Simulation summary

compound	space group	theory	bulk modulus K [GPa]
K2ZrO3	Pnma	DFT (r2SCAN)	50
CsTh2As3	P63/mmc	r2SCAN+rVV10	51
Ba<sub>4</sub>CaO<sub>5</sub>	R-3m	r2SCAN+rVV10	84
Hg<sub>2</sub>TeSe	R3m	r2SCAN+rVV10	47
Sc2Co3Al9	C2/c	DFT (r2SCAN)	128
Na<sub>2</sub>Pd<sub>9</sub>Hg	P4/mmm	DFT (r2SCAN)	120
K2CuVTe4	Fddd	r2SCAN+rVV10	20
CsNaLu2Te4	R-3m	r2SCAN+rVV10	34
Al<sub>2</sub>SbAs	P3m1	r2SCAN+rVV10	65
Y2RuSi	Amm2	DFT (r2SCAN)	88
KCuCr<sub>2</sub>O<sub>4</sub>	P-3m1	r2SCAN+U	146
Ba3NiNb2O9	P63/mmc	DFT-PBEsol	127
Hf15Re9Ir8	F-43m	DFT (r2SCAN)	229
Ti<sub>3</sub>Ta<sub>2</sub>Re<sub>4</sub>Pd	P4/mmm	DFT (r2SCAN)	244
Ba<sub>7</sub>Ag<sub>8</sub>C<sub>32</sub>	Pmmm	r2SCAN+rVV10	79
Ti<sub>2</sub>BC	Pmma	DFT (r2SCAN)	224
Ta5C4N	R-3m	DFT (r2SCAN)	335
Ca<sub>7</sub>Mg<sub>10</sub>Al<sub>16</sub>Te<sub>40</sub>	R3	DFT (r2SCAN)	25
Ge<sub>3</sub>Se<sub>5</sub>	P-3m1	DFT (r2SCAN)	29
Ca<sub>4</sub>NiSn<sub>8</sub>P<sub>8</sub>	R-3m	DFT (r2SCAN)	57
NaCo4Al2As2	P4/mmm	DFT (r2SCAN)	78
Ru<sub>2</sub>Be	P-3m1	DFT (r2SCAN)	238
Sc<sub>3</sub>ZrN<sub>4</sub>	Cmmm	r2SCAN+rVV10	230
Ti<sub>8</sub>Ru<sub>13</sub>Ge<sub>7</sub>	R3m	DFT (r2SCAN)	236